Task: estimate the PBEsol result for a 2-atom Co cluster on bare wurtzite ZnO(10-10) (lowest form found, unreacted with the surface) (remark: the same calculation in r2SCAN+rVV10 missed its lab check; rests on an intact structure that is metastable against reacting with the surface).
Answer: energy released per atom when isolated adatoms aggregate into the cluster (positive if exothermic) 0.41 eV, adatom detachment energy (one atom, final state an isolated adatom) 0.81 eV, formation energy per atom with respect to bulk metal 2.38 eV and average binding energy per atom of the supported cluster, free-atom reference (positive = bound) 3.44 eV

Task: estimate the optB88-vdW//rev-vdW-DF2 result for NH2 adsorbed on Rh(211) precovered with 1.7 hfac per nm² (1.78 nm² cell, hfac: hexafluoroacetylacetonate) (remark: the same calculation in rev-vdW-DF2 missed its lab check on clean surfaces; the layer has a lower arrangement that the search missed; the search may have missed a lower arrangement of the layer; the clean surface's cell may differ in width).
Answer: adsorption energy difference from the bare surface (positive if weaker) -0.10 eV

Q: What does HSE06+D3(BJ) + transition-state theory with a kT/h prefactor give for an O vacancy near the interface of amorphous HfO<sub>2</sub> on single-layer WSe<sub>2</sub> (6.3 Å into the amorphous HfO2 from interface 1, total charge 0, reaction: among the atoms of the O vacancy + H2, a step that breaks Hf-O, Hf-O, Hf-O and Hf-H and forms Hf-H and Hf-O) (remark: one path at one site in one model; a more direct path may be much lower; not checked against measurements)?
A: The log10 k<sub>r</sub> (s⁻¹, ZPE-corrected, T = 125 °C) is 9.2 and the log10 k<sub>r</sub> (s⁻¹, ZPE-corrected, T = 400 °C) is 11.0.

Task: estimate the r²SCAN with HSE06 band edges result for a Cu<sub>i</sub> center in MgZn<sub>3</sub>Se<sub>4</sub> (P-43m, #215) (chemically ordered alloy, growth conditions giving the lowest formation energy, Δμ(Cu) = 0 eV with respect to elemental Cu) (remark: a lower state may be missing; not checked against measurements).
Answer: formation energy at the VBM for charge state +1 -0.18 eV and defect formation energy at mid-gap 1.14 eV

Task: estimate the HSE06 result for the (P<sub>Si</sub>–V<sub>O</sub>) defect complex in zircon (ZrSiO<sub>4</sub>) (charge 0, spin 1/2, about Cs symmetry, nucleus: Zr with 7 O at 2.15 to 2.29 Å, with the most spin) (remark: hardly checked against measurements for such a metal; the orbital term is left out, and may be large; the isotropic part lacks core polarization).
Answer: Zr-91 spin-dipolar hyperfine constant A<sub>dip</sub> (A∥ = A<sub>iso</sub> + 2A_dip) -15.8 MHz

Task: estimate the ωB97M-V//ωB97X-D3(BJ) result for the gas-phase dissociation RhCp(vtms)(CO) → Rh(vtms)(CO) + Cp (vtms: vinyltrimethylsilane) (remark: not checked against measurements).
Answer: bond dissociation energy D_0 3.45 eV

Q: What does r2SCAN give for Zn at the coincidence interface of Cu(111) with C-terminated 3C-SiC(-1-1-1) (one solute atom per 0.72 nm², matched at 13:9 surface cells, rotated by 13.9°, SiC strained by -1.4% and -1.4%) (remark: not checked against measurements; an idealized interface, with no sites tried inside the SiC)?
A: The min E<sub>seg</sub> vs. substitutional solute in bulk Cu (E<sub>seg</sub> < 0: segregation favored) is -0.07 eV.

Q: What does r2SCAN give for V_O near the a-HfO<sub>2</sub>/a-SiO<sub>2</sub> interface, model 2 (5.3 Å into the amorphous SiO2 from interface 1, total charge 0, reaction: Si-Si + HF → Si-F + H-Si) (remark: one path at one site in one model; not checked against measurements)?
A: The forward reaction barrier is 1.21 eV, the E<sub>TS</sub> − E<sub>FS</sub> is 3.35 eV and the ΔE<sub>rxn</sub> is -2.15 eV.

Task: estimate the DD-PBE0 on HSE06 geometries result for the (Ge<sub>Al</sub>–Zn<sub>Al</sub>) defect complex in corundum (alumina) (charge -1, spin 1/2, about C3 symmetry, nucleus: Al with 6 O at 1.83 to 2.00 Å, 3.46 Å from the atom with the most spin, mean of 3 alike) (remark: this charge is never the stable one).
Answer: ²⁷Al C<sub>Q</sub> 2.31 MHz and ∫(ρ↑ − ρ↓) dV over the atom's Voronoi cell 0.002 electrons

Task: estimate the r²SCAN with a full core hole result for an O atom (neighbours Ga at 1.83 Å (which has 4 O), Zn at 1.89 Å (5 O), In at 2.16 Å (5 O); 2.97 Å from the defect) at an O vacancy (charge 0; the missing O was bonded to 2 In and 1 Ga; nearest metals Ga at 1.5 Å, In at 2.4 Å, In at 2.5 Å, Zn at 2.9 Å and Ga at 2.9 Å) in amorphous 2:3:1 indium-gallium-zinc oxide (convolved with a 1 eV broadening function, energies calibrated on the observed peak of ZnO) (remark: such values missed their lab check; a learned potential made the glass).
Answer: O K-edge absorption onset at a cross section of 0.25 Mb 531.85 eV, O K-edge absorption centroid position in the 528–548 eV window 538.39 eV, location of the 1st of 4 maxima in the O K-edge absorption cross-section 533.9 eV, hν at the 2nd of 4 O K-edge absorption maxima 535.5 eV, O K-edge XANES peak position (peak 3 of 4) 537.8 eV and X-ray absorption peak energy E<sub>p</sub> (O K edge, 4th of 4 peaks) 540.3 eV

Task: estimate the r2SCAN result for a Sc<sub>Ga</sub> center in Ga<sub>7</sub>AlAs<sub>8</sub> (F-43m, #216) (ordered alloy, 24g site, 4 As neighbours at a mean 2.46 Å).
Answer: distance between Sc and its nearest neighbor As in the 0 charge state 2.59 Å and scandium displacement from the lattice site in the 0 charge state 0.08 Å

Task: estimate the r2SCAN result for an O atom (bonded to 3 In; 3.02 Å from the defect) at an O vacancy holding one H (charge +1; as H on metal; the missing O was bonded to 4 In; nearest metals In at 2.0 Å, In at 2.1 Å, In at 2.2 Å, In at 2.9 Å and In at 3.5 Å) in amorphous form of In<sub>2</sub>O<sub>3</sub> (remark: such values missed their lab check; a learned potential made the glass).
Answer: ¹⁷O quadrupole coupling constant (C_Q) 5.64 MHz and asymmetry parameter of the nuclear quadrupole interaction 0.10

Q: What does PBEsol give for the band of the wag of OH2 bonded to La (mixed with the rock of OH2 bonded to La; one mode per cell) at the reacting site before the step La-O-H* + HfCl4 → La-O-HfCl3* + HCl (earlier: LaCp3 binds at O-H and loses Cp as CpH, then H2O replaces the grafted group's Cp with OH, releasing CpH (twice)) on (101) surface of α-cristobalite SiO<sub>2</sub> with 4.9 Q³ silanols/nm² (slab model with a cell area of 1.6 nm²) (remark: such values missed their lab check in r2SCAN+rVV10; other bonds also changed, which the equation doesn't show; less sure, as it couples to atoms that were held)?
A: The harmonic frequency is 636 cm⁻¹.

Q: What does optB88-vdW//rev-vdW-DF2 give for the reaction SiHI* → SiH* + I* on Si-terminated Mo5Si3(110) (remark: not checked against measurements)?
A: The ΔE<sub>r</sub> (each adsorbed species calculated separately) is -0.60 eV.

Q: What does HSE06 on r²SCAN geometries give for an O atom (bonded to 4 Zn; 3.26 Å from the defect) (the lower in coupling of 2 such) at an O vacancy with one H 3.5 Å away (charge -1; as H on metal; the missing O was bonded to 1 In and 3 Zn; the metals nearest to the vacant site are Zn at 1.5 Å, Zn at 2.0 Å, Zn at 2.1 Å, In at 2.1 Å and In at 3.5 Å) in a-In-Zn-O (cation ratio In:Zn = 1:3) (remark: such values missed their lab check; a learned potential made the glass; it may ionize in a larger cell; metals trap two of the electrons, and in HSE06 such forms are almost never as stable as charge +1)?
A: The ¹⁷O quadrupole coupling constant (C_Q) is -1.83 MHz.

Q: What does HISS give for H_i near the SiO<sub>2</sub>/4H-SiC(11-20) interface (amorphous SiO<sub>2</sub> layer, 4.3 Å away from interface 1, bonded to 1 oxygen when the charge is +1 and to 1 silicon when it is -1) (remark: one site in one model; a metastable level in HSE06; its rebonding leaves an atom further out short of a bond; the H stays a proton, with its electrons on the stack's own atoms; the same calculation in HSE06 missed its lab check)?
A: The trap energy E<sub>T</sub> − E<sub>V</sub> for the 0/-1 transition, with E<sub>V</sub> of 4H-SiC is 2.54 eV.

Task: estimate the ωB97X-D3(BJ) result for the gas-phase protolysis Ir(EtCp)(CO)2 + N2H4 → Ir(NH2NH)(CO)2 + EtCpH (EtCpH: 1-ethylcyclopentadiene).
Answer: distance between the Ir and C atoms of the reacting bond in the first reactant 2.23 Å, first-reactant Mayer bond order for the Ir–C bond that undergoes reaction 1.79, Ir Hirshfeld charge (first reactant) 0.04 e, R_H–N (reacting bond in reactant 2) 1.02 Å and Mayer bond order (MBO) of the reactive H–N bond in the second reactant 0.99

Task: estimate the HSE06 result for Si-site B complexed with H in the vicinity of the Si(001)–HfO<sub>2</sub> interface (3.1 Å deep in Si, interface 1, top HfO<sub>2</sub>/Si(001) interface) (remark: one site in one model; shallow levels aren't counted; the passivant doesn't stay bonded at the defect; its depth differs with its charge).
Answer: charge state of lowest formation energy over the whole Si band gap 0.00 e

Task: estimate the LDA result for Ca,Nb co-doped antipolar orthorhombic Pbca ZrO<sub>2</sub> with 6.25% Ca and 12.5% Nb on the cation sites (0 GPa, Zr<sub>26</sub>Nb<sub>4</sub>Ca<sub>2</sub>O<sub>64</sub> quasirandom supercell, single configuration) (remark: not checked against measurements).
Answer: energy relative to the polar o-phase (Pca2_1) -10.3 meV per formula unit

Task: estimate the RPBE//rev-vdW-DF2 result for the bond scission of adsorbed CH<sub>3</sub>NH that gives CH<sub>3</sub>N* and H* on platinum (111) (remark: not checked against measurements).
Answer: ΔE<sub>r</sub> (each adsorbed species calculated separately) -0.18 eV

Q: What does DD-r²SCAN give for the (V<sub>C</sub>–V<sub>C</sub>) defect complex in diamond (carbon) (N↑ − N↓ equivalent to 1 μB at q = -1 and 0 μB at q = -2) (remark: the spin is unsure; may be a broken-symmetry spin state; such values missed their lab check)?
A: The emission linewidth at 0 K for electron capture by the -1 charge state is 0.20 eV and the 0 K emission peak width (FWHM) for capture of a VBM hole by the -2 charge state is 0.22 eV.

Q: What does PBEsol give for the (C<sub>S</sub>–F<sub>S</sub>) defect complex in 2H-molybdenum disulfide (P6<sub>3</sub>/mmc, #194) (2H polytype, at the measured lattice, charge -1, Cs symmetry, local vibrational mode: the 2nd highest of 4)?
A: The harmonic vibrational frequency is 639 cm⁻¹.

Q: What does PBEsol ΔSCF on r²SCAN+rVV10 geometries give for a surface O atom (bonded to 2 Ta, and to Al of the adsorbate; 1.9 Å below the adsorbate-free surface's top heavy atom) beside the adsorbed product of the step O-H* + AlMe2Cl → O-AlMeCl* + CH4 on amorphous Ta<sub>2</sub>O<sub>5</sub> with 4.7 OH groups/nm² (surface coverage 0.79 nm⁻²) (remark: its lab check passed, but had no case like this; one small patch, and a learned potential made the glass; the surface is metastable, as it has a lower form; the product may have lower forms)?
A: The O 1s binding energy (referenced to the vacuum level of the adsorbate-free surface, calibrated to one measured line) is 535.33 eV and the O 1s core-level shift with respect to the substrate line is -0.01 eV.

Q: What does r2SCAN give for an In atom (bonded to 6 O; to 5 O without the defect; 3.15 Å from the defect) at an O vacancy with one H 3.6 Å away (charge -1; as H on metal; the missing O was bonded to 3 In; the metals nearest to the vacant site are Ga at 1.7 Å, In at 1.7 Å, In at 2.3 Å, In at 3.1 Å and In at 3.1 Å) in amorphous 3:1:1 indium-gallium-zinc oxide (remark: such values missed their lab check, which had only other elements; a learned potential made the glass; it may ionize in a larger cell; metals trap two of the electrons, and in HSE06 such forms are almost never as stable as charge +1)?
A: The QCC C_Q for In-115 is 298 MHz and the asymmetry parameter of the nuclear quadrupole interaction is 0.23.